Within DFT (PBEsol), indium replacing silicon in cesium hexafluorosilicate (space group Fm-3m) (1 in every 4 substituted) is found to have a net μ_spin per cell of 0.998 Bohr magnetons and a highest spin magnetic moment among all atomic sites of 0.105 Bohr magnetons.

Antimony replacing silicon in Cu2MnSiSe4 (space group I-42m) (1 in every 4 substituted) was studied in r²SCAN+rVV10, where its net μ_spin per cell equals 19.02 Bohr magnetons and its highest spin magnetic moment among all atomic sites equals 4.389 Bohr magnetons.

Within BEEF-vdW, iridium replacing niobium in monoclinic aluminum niobate (with 16.7% iridium) is found to have a net μ_spin per cell of 2.002 Bohr magnetons and a highest spin magnetic moment among all atomic sites of 1.031 Bohr magnetons.

Within TASK, a neutral missing zirconium atom in SnZrCl6 (space group R-3) (32 atoms per supercell) (remark: doubtful) is found to have a net μ_spin per cell of 1.973 Bohr magnetons.

Within SCAN+rVV10, calcium replacing lutetium in LuO2 (space group C2/m) (1 in every 8 substituted) is found to have a net μ_spin per cell of 0.999 Bohr magnetons and a highest spin magnetic moment among all atomic sites of 0.114 Bohr magnetons.

Within DFT (PBEsol), lithium replacing magnesium in MgPt3O6 (space group Cmmm) (1 in every 4 substituted) (remark: doubtful) is found to have a net μ_spin per cell of 0.227 Bohr magnetons and a highest spin magnetic moment among all atomic sites of 0.038 Bohr magnetons.

Within r²SCAN+D4, silver replacing magnesium in Cs2SrMgBi2 (space group P-4m2) (1 in every 4 substituted) is found to have a net μ_spin per cell of 1 Bohr magnetons and a highest spin magnetic moment among all atomic sites of 0.121 Bohr magnetons.

A neutral missing sodium atom (site 2 of 2) in Na2YInI6 (space group R3) (30 atoms per supercell) was studied in DFT-LDA (remark: doubtful: the k-mesh, or the interpolation on it, may be too coarse), where its net μ_spin per cell equals 0.000 Bohr magnetons and its highest spin magnetic moment among all atomic sites equals 0.000 Bohr magnetons.

Within PBEsol+SOC, a neutral missing aluminum atom (6-fold site) in alumina (space group P63/mmc) (40 atoms per supercell) is found to have a net μ_spin per cell of 2.996 Bohr magnetons, a highest spin magnetic moment among all atomic sites of 0.382 Bohr magnetons and a maximum absolute site-resolved orbital moment m_orb of 0.004 Bohr magnetons.

Within DFT (PBEsol), rhenium replacing tin in α-PbO2-type tin dioxide (1 in every 8 substituted) (remark: doubtful: the moment doesn't fit the electron count, so bands are partly filled on this k-mesh) is found to have a net μ_spin per cell of 2.799 Bohr magnetons and a highest spin magnetic moment among all atomic sites of 1.442 Bohr magnetons.

Re substituting for Cu in delafossite CuAlO2 (space group R-3m) (1 in 16) was studied in DD-RSH-CAM, where its net μ_spin per cell equals 4 Bohr magnetons and its highest spin magnetic moment among all atomic sites equals 2.211 Bohr magnetons.

Within r²SCAN+rVV10, neutral hydrogen in an interstitial position in ordered CaSe0.8Te0.2 (space group I4/m) (30 atoms per supercell) is found to have a net μ_spin per cell of 1 Bohr magnetons and a highest spin magnetic moment among all atomic sites of 0.431 Bohr magnetons.